Within r2SCAN+D4, MoTe2 (P3m1) is found to have a density of 7.34 g/cm³, an energy above competing phases of 84 meV/atom and a states at Fermi level of 0.03 per eV per atom. Experiment gives MoTe2 (hexagonal, P63/mmc) a density of 7.7 g/cm³ (298 K).

EuBeTaO5 (C2/c) was studied in r²SCAN, where its density equals 7.48 g/cm³ and its cohesive energy equals 6.62 eV/atom.

Within r2SCAN+rVV10, MgTiO (P3m1) is found to have a density of 3.96 g/cm³, a cohesive energy of 5.10 eV/atom and a states at Fermi level of 0.193 per eV per atom.

Within r2SCAN+rVV10, Mg(ClO4)2 (P-1) is found to have a density of 2.73 g/cm³, an energy above competing phases of 79 meV/atom and a cohesive energy of 3.05 eV/atom. Measurements on Mg(ClO4)2 (P21/c) find a density of 2.6 g/cm³ (298 K).

Within GGA-PBE, Ca2VBr2Cl4 (C2/m) is found to have a density of 2.46 g/cm³, an energy above competing phases of 28 meV/atom and a cohesive energy of 3.86 eV/atom.

Within r2SCAN+rVV10, SBr4 (Fdd2) is found to have a density of 4.13 g/cm³, an energy above competing phases of 92 meV/atom and a cohesive energy of 1.75 eV/atom.

Within r2SCAN+D4, (H3O)Cl5 (Cm) is found to have a density of 1.95 g/cm³ and an energy above competing phases of 43 meV/atom.

Within r2SCAN+rVV10, Pb2GeTe3 (P3m1) is found to have a density of 7.66 g/cm³, an energy above competing phases of 36 meV/atom and a cohesive energy of 3.28 eV/atom.

AgSn2P2 (R-3m) was studied in rev-vdW-DF2, where its density equals 5.92 g/cm³, its energy above competing phases equals 132 meV/atom and its states at Fermi level equals 0.22 per eV per atom.

Within GGA-PBE, B20 MnGe is found to have a density of 7.87 g/cm³, an energy above competing phases of 22 meV/atom, a cohesive energy of 3.91 eV/atom and a states at Fermi level of 0.37 per eV per atom.

Within r2SCAN+U, LiV2O4 (P2/m) is found to have a density of 3.95 g/cm³ and an energy above competing phases of 90 meV/atom.

Within r²SCAN, Na2Mn(SO4)F2 (C2/c) is found to have a density of 3.17 g/cm³, an energy above competing phases of 22 meV/atom and a cohesive energy of 4.37 eV/atom.